According to PBEsol, a (11-20) film of Cs2KI3 (about 10 Å thick ({110} on the underlying cubic axes), with Rb for the outermost Cs) has an IP of 5.35 eV.
At the r2SCAN level, the point defect V(Rh)× (site 3 of 3) in Rh5PtAl6 (Cmmm, #65) (36-atom simulation cell) shows a DOS near EF (about ±0.4 eV) of 0.298 states/eV per atom.
According to HSE06, a (100)-oriented RhCuSe4 surface (P2/m, #10) (19.2 Å slab) (remark: doubtful: it includes the strain energy of another functional's geometry) has a γ_surf of 0.50 J/m2.
At the HISS level, a (110)-oriented YSc4Pd5 surface (P4/mmm, #123) (7.0 Å slab) (remark: doubtful: it includes the strain energy of another functional's geometry) shows a γ_surf of 1.21 J/m2.
At the PBEsol level, a neutral P interstitial in InGaAlP3 (P1) (24-atom cell) (remark: doubtful) shows a total magnetic moment per cell of 0.108 μB and a highest spin moment of any atom of 0.018 μB.
According to r2SCAN, a (010)-oriented MoIr5 surface (C2/m, #12) (5.8 Å slab) has a vacuum work function of 5.12 eV.
At the r²SCAN+SOC level, the point defect Cd(Au) in PdAuSn (I4mm, #107) (site fraction 1/9) shows an energy of substitution of 0.05 eV.
At the HSE06 level, a film, in (100) orientation, of YMnFeGe2 (thickness of about 8 Å, with substitution of the outermost Mn by Cu) shows a calculated electronic band gap of 0.00 eV.